Calculated properties

Bi$_{4}$Rh (space group P4/nbm), (110) slab, film 13.3 angstroms in thickness / HSE06 / work function 4.0 eV
S$_{3}$Zr (space group P2$_{1}$/m), two-dimensional crystal, 2-layer / HSE06+D3 / cleavage energy 0.3 J m-2
tetragonal scheelite BiO$_{4}$V, Nb$_{Bi}$, substituted fraction x = 1/4 / TASK / net spin magnetisation per cell 2 Bohr magnetons / largest atomic spin magnetic moment 0.992 Bohr magnetons
Ba$_{4}$Ca$_{5}$Sr$_{4}$ (space group I4/m), (100) slab, film 22.2 angstroms in thickness / PBEsol / density of electronic states g(E) within roughly 0.2 eV on either side of the Fermi level 1.470 states/eV per atom
HKSe$_{3}$ (space group P$\bar{1}$), V$_{Se}^{0}$ (4-fold site), cell size N$_{atoms}$ = 30 / PBEsol / avg. 1NN radial relaxation around the defect (+ outward, − inward) -0.623 Å / largest displacement of a host atom 2.162 Å
AsGa$_{7}$P$_{6}$ (space group Cm), Ge$_{P}$ (site 4 of 6), substituted fraction x = 1/12 / PBEsol (remark: doubtful: it relaxed to a cell whose proportions differ from the given one's by over 8%) / ΔE$_{sub}$ 1.5 eV
tetragonal ClOY, (100) slab, film 5.8 angstroms in thickness / LDA / electron affinity 2.6 eV
AuNiZn$_{3}$ (space group P2$_{1}$/m), (010) slab, film 7.3 angstroms in thickness / HISS+SOC / work function 4.5 eV
Ge$_{8}$Si$_{5}$Sn$_{3}$ (space group R3m), As$_{Ge}$ (site 5 of 8), substituted fraction x = 1/24 / r2SCAN+SOC (remark: doubtful: it includes the strain energy of another functional's geometry) / ΔE$_{sub}$ 0.6 eV
Ge$_{4}$NiPt$_{3}$Y$_{2}$ (space group C222), Al$_{Ge}$ (site 2 of 3), substituted fraction x = 1/12 / BLYP / density of electronic states g(E) within roughly 0.4 eV on either side of the Fermi level 0.537 states/eV per atom
AsHgP (space group P3m1), (11$\bar{2}$0) slab, film 7.0 angstroms in thickness / HISS / theoretical bandgap energy 0.5 eV
CrLi$_{2}$O$_{4}$ (space group R$\bar{3}$), N$_{O}$ (site 3 of 4), substituted fraction x = 1/24 / PBEsol+U (remark: doubtful) / theoretical largest gap near E$_{F}$ 1.975 eV
Au$_{2}$Cu$_{2}$PdZn$_{2}$ (space group C2/m), (001) slab, film 6.3 angstroms in thickness / r²SCAN / work function 4.7 eV
chalcopyrite P$_{2}$SiZn (space group I$\bar{4}$2d), Co$_{Zn}$, substituted fraction x = 1/8 / r²SCAN / a 5.362 Å / lattice constant c 10.44 Å / mean dopant-site bond length (CN = 4) 2.295 Å / relative variation of the volume per atom -0.617 %
MnRh$_{3}$Sc$_{2}$ (space group Cmmm), (100) slab, film 8.7 angstroms in thickness / HSE06 / density of electronic states g(E) within roughly 0.2 eV on either side of the Fermi level 0.335 states/eV per atom / spin polarization near the Fermi level -14.01 % / largest atomic spin magnetic moment 4.521 Bohr magnetons
GeSi$_{3}$Sn (space group R$\bar{3}$m), Sb$_{Sn}$, substituted fraction x = 1/6 / r2SCAN+SOC (remark: doubtful: it includes the strain energy of another functional's geometry) / ΔE$_{sub}$ 0.6 eV